gas-phase electron-impact dissociative ionization e + Ta(SH)₅ → Ta(SH)₄⁺ + SH + 2e / ωB97M-V//ωB97X-D3(BJ) (remark: not checked against measurements) / minimum energy thermochemically required for the reaction at 0 K: 9.37 eV